Calculations on O₆SbSmSr₂ in No. 14 (T = 600 K) with r²SCAN yield a κ_L ∥ a (within one 100 nm grain) of 1.5 W/(m K), an intragrain lattice thermal conductivity along b for a grain size of 100 nm of 1.5 W/(m K) and a lattice thermal conductivity κ_L of an individual 100 nm crystallite along the c axis of 1.4 W/(m K).

Calculations on Ga2Se5 in C2/m with HSE06 + SOC yield a 900 K thermoelectric power (TEP) without doping of -443 μV K⁻¹.

With r²SCAN, we obtain for ZrTiN in Pmmn a resistivity ρ at 300 K of 41.0 μΩ cm.

With r²SCAN, we obtain for Ba₄Ir₂O₉ in No. 164 (T = 300 K) a Λ_median of heat-carrying phonons of 13 nm, a median group speed of heat-conducting phonon modes of 2.3 km s⁻¹ and a median τ of heat-carrying phonons of 5.7 ps.